Simulation summary

Q: What does PET-MAD-S 1.6 (machine-learned potential) give for a (010) slab of yttrium oxide Y2O3 in Pbcn (d_slab = 11.6 Å)?
A: The surface energy is 1.68 J m⁻².
Experiment gives Y2O3 (cubic, Ia-3) a mean surface energy of 1.66 J/m² (surface enthalpy).

Task: estimate the LDA result for TaTi2C2Si in P3m1.
Answer: density of states within about 0.4 eV of the Fermi energy 0.330 states/eV per atom